{"compound": "amorphous Si3N4 with 4.3 NH2 and 4.3 NH per 100 Å² of surface", "system": "(cyclopentadienyl)trimethoxohafnium adsorbed on a full inhibitor layer of acetylacetone (enol) (bound by Hacac + NH2* → C5H7O2* + NH3; 3.4 per nm²), 1.16 nm² cell, gas at 10 Pa", "method": "transition-state theory on rev-vdW-DF2//r²SCAN+rVV10", "remark": "not checked against measurements; one patch of a glass that a learned potential made; the slab has a lower form; with estimated vibrations", "log10 θ_eq of the intact molecule at 250 °C, neglecting reactions": -7.8}
{"compound": "ferroelectric orthorhombic ZrO2", "system": "As_Zr", "method": "DD-RSH-CAM", "remark": "this method missed its lab check", "max. stable charge state q [e]": 1, "lower end of the stable charge-state range [e]": -1}
{"compound": "CoH(PF3) adsorbate on Co(0001)", "method": "RPBE//rev-vdW-DF2", "remark": "the same calculation in rev-vdW-DF2 missed its lab check; a ligand is bound by another atom than usual; some starts fell apart, so it may be short-lived", "formation energy ΔE_f with respect to solid cobalt and gaseous HF, PH3 and H2 [eV]": -0.97}
{"compound": "TaN", "space_group": "P-6m2", "system": "Co_Ta, rich limits set by the pure elements or spontaneous vacancies, ignoring other compounds", "method": "optB86b-vdW on r²SCAN geometries", "remark": "not checked against measurements", "E_sol(Co), Ta-rich, μ_Co = E_bulk(Co) [eV]": 3.44, "E_sol(Co), N-rich, μ_Co = E_bulk(Co) [eV]": 0.77}